With HSE06+D3(BJ), we obtain for rhombohedral Cu2MoBr6 [R-3] (remark: doubtful: it includes the strain energy of another functional's geometry) a formation energy per atom of -0.69 eV atom⁻¹.